amorphous Ga-Zn mixed oxide with a molar Ga-to-Zn ratio of 5:1, O atom (bonded to 2 Ga and 1 Zn; 3.94 Å from the defect) at interstitial H (charge -1; as a hydroxyl; nearest metals Ga at 2.4 Å, Ga at 2.5 Å, Ga at 2.5 Å, Ga at 2.7 Å and Ga at 2.9 Å) by HSE06 on r2SCAN geometries (remark: such values missed their lab check; a learned potential made the glass; metals trap two of the electrons; includes a lasting rearrangement of the glass) -> electric quadrupole coupling constant C_Q of the O-17 nucleus 5.12 MHz
In-Ga-Zn oxide (amorphous, 3:2:1 metal atomic ratio), O atom (bonded to 3 In at 2.06 to 2.12 Å), pristine, quenched model 6 by r2SCAN with semicore states (remark: such values missed their lab check; a learned potential made the glass) -> electric quadrupole coupling constant C_Q of the O-17 nucleus 4.21 MHz
amorphous In-Ga oxide (In:Ga = 1:5), O atom (bonded to 1 In and 2 Ga; 3.91 Å from the defect) at an O vacancy (charge +2; the missing O was bonded to 3 Ga; nearest metals Ga at 1.4 Å, Ga at 2.2 Å, Ga at 2.4 Å, Ga at 3.4 Å and Ga at 3.5 Å) by LAK on r2SCAN geometries (remark: such values missed their lab check; a learned potential made the glass; the structure isn't a minimum in HSE06; includes a lasting rearrangement of the glass) -> electric quadrupole coupling constant C_Q of the O-17 nucleus 4.66 MHz
In-Ga-Zn oxide (amorphous, 1:1:2 metal atomic ratio), O atom (bonded to 2 In and 2 Zn; 2.58 Å from the defect) at an O vacancy with one H 4.8 Å away (charge -1; as H on metal; the missing O was bonded to 1 In and 2 Zn; the metals nearest to the vacant site are In at 1.4 Å, Zn at 2.0 Å, Zn at 2.5 Å, Zn at 3.1 Å and Zn at 3.3 Å) by HSE06 on r2SCAN geometries (remark: such values missed their lab check; a learned potential made the glass; metals trap two of the electrons, and in HSE06 such forms are almost never as stable as charge +1) -> electric quadrupole coupling constant C_Q of the O-17 nucleus 2.19 MHz